Calculated properties

Within DFT (r2SCAN), a nearest-neighbor B_N–H_i pair in h-boron nitride (P63/mmc) (experimental lattice parameters, charge state 0, Cs symmetry) is found to have a bond length H-B (the shortest at the defect) of 1.233 Å and a net spin moment of 1 μB.
A B atom (bonded to 3 Cl, and to O of the surface) of intact adsorbed BCl3 on monoclinic ZrO2(-111) hydroxylated to 4.5 bridged OH groups/nm² (adsorption density 0.75 nm⁻²) was studied in r2SCAN ΔSCF on r2SCAN+rVV10 geometries (remark: not checked against measurements; a bond of the surface opens), where its core-level B 1s binding-energy shift (relative to B bonded to 3 Cl in gaseous BCl3) equals -2.00 eV, its initial-state part of the B 1s shift (relative to B bonded to 3 Cl in gaseous BCl3) equals -0.56 eV and its final-state (screening) part of the B 1s shift (relative to B bonded to 3 Cl in gaseous BCl3) equals -1.44 eV.
Within ωB97M-V/SMD//B3LYP-D4, the aqueous cleavage of the Si-B bond of SiF3-BH3⁻ (a cluster model of boron-doped silicon) by water (pure water, 3 explicit water molecules added, via the associative pathway) (remark: this method missed its lab check) is found to have a Gibbs energy of the reactant complex relative to the separated reactants (25 °C) of 25.5 kJ/mol, a Gibbs energy of the first transition state relative to the separated reactants (Si-O forms and 2 H transfers, 25 °C) of 121.6 kJ/mol, a Gibbs energy of the first intermediate relative to the separated reactants (adduct, 25 °C) of 100.4 kJ/mol, a Gibbs energy of the second transition state relative to the separated reactants (H transfer, 25 °C) of 141.1 kJ/mol, a Gibbs energy of the second intermediate relative to the separated reactants (adduct, 25 °C) of 4.8 kJ/mol and a Gibbs energy of the third transition state relative to the separated reactants (Si-B breaks, 25 °C) of 23.6 kJ/mol.
Within rev-vdW-DF2, the reaction MoO2(acac)2* → MoO2(CH3C(O)CC(CH3)O)(acac)* + H* on Mo(110) precovered with 9.1 NH per nm² (1.75 nm² cell, acac: acetylacetonate) (remark: this method missed its lab check on clean surfaces' barriers; the layer has a lower arrangement that the search missed; the layer rearranges into a higher form than its reference, and a lower one may exist) is found to have an energy of the transition state less that on the clean surface, both relative to the gas of 1.36 eV.
Within DFT (r2SCAN), an O atom (bonded to 3 In and 1 Ga; 2.26 Å from the defect) at interstitial H (charge -1; as a hydroxyl; nearest metals Zn at 2.5 Å, In at 2.6 Å, In at 2.7 Å, In at 2.7 Å and In at 2.7 Å) in amorphous InGaZnO4 cooled from the melt at 3 K/ps (remark: not checked against measurements; a learned potential made the glass; metals trap two of the electrons, and in HSE06 such forms are almost never as stable as charge +1; includes a lasting rearrangement of the glass; without the cell's charged background, about 0.2 eV higher per unit of positive charge; with the core hole its sign may differ) is found to have an initial-state O 1s binding-energy shift (relative to its element's mean in the defect-free film) of 0.32 eV and an initial-state O 1s binding-energy shift (relative to the same atom without the defect) of -0.06 eV.
Within HSE06 on r2SCAN geometries, an O atom (bonded to 3 Ga; 3.68 Å from the defect) at interstitial H (charge +1; as a hydroxyl; nearest metals Ga at 2.4 Å, Zn at 2.7 Å, Ga at 2.8 Å, Zn at 2.8 Å and Ga at 3.4 Å) in non-crystalline Ga-Zn oxide of metal composition Ga:Zn = 1:1 (remark: such values missed their lab check; a learned potential made the glass) is found to have a quadrupole coupling C_Q of ¹⁷O of 5.52 MHz.
Within HSE06 ΔSCF on r2SCAN+rVV10 geometries, a surface Al atom (bonded to 4 O, and to O of the adsorbate; 1.6 Å below the adsorbate-free surface's top heavy atom) beside intact adsorbed EtOH on hydroxylated (0001)-oriented α-Al2O3 slab with 5.1 singly coordinated and 5.1 bridging OH groups per nm² (adsorption density 0.73 nm⁻²) (remark: its calibration, in a metal, may not carry over; a bond of the surface opens) is found to have a core-level Al 2p3/2 binding energy (from the vacuum level of the adsorbate-free surface, calibrated to one measured line) of 80.56 eV.
orthorhombic antipolar HfO2 (space group No. 61, Pbca) containing magnesium on 6.25% and niobium on 12.5% of its cation sites (stress-free, Hf26Nb4Mg2O64 SQS supercell, one configuration) was studied in HSE06 on r2SCAN+rVV10 geometries (remark: not checked against measurements), where its theoretical band gap (counting any defect levels) equals 4.07 eV.
heavily Al-doped diamond (Fd-3m, doping concentration 5.5 × 10²¹ cm⁻³, 3.12% of C lattice sites) (periodic neutral impurities, r2SCAN lattice of the undoped host, spin-orbit coupling neglected) was studied in HSE06 on r2SCAN geometries (remark: not checked against measurements; its carriers are neither clearly free nor bound; the valence band edge is ill-defined), where its theoretical mean energy of the impurity band in the gap (above the valence band edge) equals 0.32 eV, its theoretical bottom of the impurity band in the gap (above the valence band edge) equals -0.30 eV, its theoretical top of the impurity band in the gap (above the valence band edge) equals 1.02 eV, its filling of the impurity band in the gap equals 61 %, its share on Al of the impurity band in the gap equals 13 % and its share on Al's neighbors of the impurity band in the gap equals 37 %.
the F-doped Σ7 (0001) twist grain boundary of hcp Ru (solute in place of Ru, solute density per area 2.26 nm⁻²) was studied in DFT (r2SCAN) (remark: the solute changed the boundary's structure), where its shortest F-Ru distance equals 2.09 Å, its Bader charge of the F solute equals -0.72 e and its expansion normal to the boundary, relative to the clean one equals -0.01 Å.
Within PBEsol on HSE06 geometries, a nearest-neighbor Mn_Ga–Si_Ga pair in alpha-gallium nitride (charge 0, spin 5/2, about Cs symmetry, nucleus: Ga with 4 N at 1.91 to 1.96 Å, 3.18 Å from the atom with the most spin) is found to have a quadrupole coupling eQVzz/h of ⁶⁹Ga of -10.0 MHz and a net spin on the atom (in its Voronoi cell) of 0.013 electrons.
The reaction Ta-O-H* + ZnEt2 → Ta-O-ZnEt* + C2H6 (next cycle's ligand exchange; following O-H* + TaCl5 → O-TaCl4* + HCl and then O-TaCl4* + H2O → O-TaCl3(OH)* + HCl and then O-TaCl3(OH)* + H2O → O-TaCl2(OH)2* + HCl and then O-TaCl2(OH)2* + H2O → O-TaCl(OH)3* + HCl and then O-TaCl(OH)3* + H2O → O-Ta(OH)4* + HCl; the grafted Ta is bonded to one O and one OH of the surface) on hydroxylated α-cristobalite SiO2(101) (single silanols, 4.9 OH/nm²) (slab area 1.63 nm² per cell) was studied in r2SCAN+rVV10 (remark: not checked against measurements), where its adsorption energy before reaction (negative if bound) equals -0.79 eV, its reaction energy (from the separated reactants to the separated products) equals -1.70 eV, its reaction energy (from the separated reactants to the adsorbed products, before desorption) equals -1.88 eV and its desorption energy of the gaseous product equals 0.18 eV.
Within PBEsol on HSE06 geometries, the point defect As_In in cubic indium phosphide (F-43m) (charge +1, spin 1/2, about Td symmetry, nucleus: P with 4 In at 2.56 to 2.57 Å, 4.23 Å from the atom with the most spin, mean of 12 alike) (remark: the isotropic part lacks core polarization; in a test radical the isotropic part was over 25% off the all-electron value) is found to have an isotropic ³¹P hyperfine coupling a of 19.9 MHz and an axial ³¹P hyperfine coupling b (A∥ = a + 2b) of 3.55 MHz.
Within PBE0-D3(BJ)/SMD//B3LYP-D4, the Si-Si bond-breaking attack of OH⁻(aq) on the Si(SiH3)(OH)2-SiH3 cluster model of silicon (6 extra explicit H2O, [etchant] = 1 M, associative pathway) (remark: this method missed its lab check) is found to have a Gibbs energy of the reactant complex relative to the separated reactants (25 °C) of -28.8 kJ/mol, a Gibbs energy of the first transition state relative to the separated reactants (Si-O forms and 2 H transfers, 25 °C) of 30.9 kJ/mol, a Gibbs energy of the first intermediate relative to the separated reactants (adduct, 25 °C) of 8.9 kJ/mol, a Gibbs energy of the second transition state relative to the separated reactants (Si-Si breaks, 25 °C) of 13.2 kJ/mol, a Gibbs energy of the second intermediate relative to the separated reactants (with the bond broken and a new group on the center, 25 °C) of -16.5 kJ/mol and a Gibbs energy of the third transition state relative to the separated reactants (H transfer, 25 °C) of -15.7 kJ/mol.
Within r2SCAN+rVV10//rev-vdW-DF2, H transfer to the surface (Si2H6* → SiH3SiH2* + H*) on the Si-terminated (112) slab of tetragonal WSi2 with a preadsorbed W layer of 18.5 atoms nm⁻² (cell cross-section 1.24 nm^2) (remark: the same calculation in rev-vdW-DF2 missed its lab check on clean surfaces' barriers; the surface itself rearranges; the layer is metastable; no saddle, as the path falls straight to the products; a reactant or product has no intact minimum; further bonds break past the saddle) is found to have an energy of the proposed path's top relative to the gas-phase reactant of -4.97 eV.
AlP (aluminum phosphide) (F-43m) ([110] tensile deformation with full transverse and shear relaxation) was studied in HSE06 on r2SCAN geometries (remark: the same calculation in r2SCAN missed its lab check), where its ideal tensile strength (estimated at r2SCAN's peak strain) equals 19.0 GPa.